Calculated properties

Fe-Co-Ni compound FeCoNi2 (P4/mmm), (001) plane strained biaxially by +2%; GGA-PBEsol; lowest optical-branch frequency at the BZ center (negative for an imaginary mode) 200.5 cm^-1
Sc-Zr-Cu compound Sc3ZrCu2 (P4/mmm), (001) plane strained biaxially by +2.4%; GGA-PBEsol (remark: without LO-TO splitting); top zone-centre optical mode 228 cm^-1
strontium lanthanum tantalum oxide (Sr2LaTaO6) (C2/m); r²SCAN; electron effective mass m* 0.80 m₀
Cd2Zn3Se3TeS (Cm); rev-vdW-DF2; calculated smallest valence-to-conduction band gap at the same k-point 0.371 eV
Cs-Sr-Zn-Bi compound Cs2SrZnBi2 (P-4m2); SevenNet-l3i5 (machine-learned potential) (remark: without LO-TO splitting); top zone-centre optical mode 133 cm^-1
cobalt aluminum silicide (Co2AlSi) (P4/mmm); SevenNet-0 (machine-learned potential); mean atomic volume 11.2 Å³ per atom
Ca-Mg-Au compound CaMg2Au2 (I4/mmm); MS0; DOS near EF (about ±0.2 eV) 0.406 states/eV per atom
magnesium zirconium nitride (MgZr3N) (Pmmm), at 12 gigapascals; r²SCAN; lowest optical-branch frequency at the BZ center (negative for an imaginary mode) 139.8 cm^-1
Ac1 Ga1 Li2 S1 Se3 (Cm); SCAN+rVV10; mean atomic volume 22.9 Å³ per atom
titanium manganese tin oxide (TiMnSn2O8) (Immm); MS-B86bl; calculated VBM–CBM gap 0.93 eV
Hg1 P4 Si2 Zn1 (I-4); r²SCAN; mean atomic volume 20.0 Å³ per atom
YLuO2H2 (P-4m2), on the lattice of LaYO2H2; DD-RSH-CAM; calculated VBM–CBM gap 5.64 eV
K4CdN2 (R-3m); rMS-RPBEl (remark: doubtful: it includes the strain energy of another functional's geometry); formation energy per atom 0.45 eV per atom
Cs1 Po4 Rb2 Ta1 (I-42m); r²SCAN; mean atomic volume 47.9 Å³ per atom
CsCdBiBr6 (P312); SevenNet-0 (machine-learned potential); lowest optical-branch frequency at the BZ center (negative for an imaginary mode) 27.17 cm^-1
rubidium sodium oxide (RbNaO) (F-43m); HSE06+BSE; EB of the lowest-lying direct exciton 0.626 eV; E_opt (first bright exciton) 2.495 eV; strong optical absorption onset E_onset at 10 μm⁻¹ 2.344 eV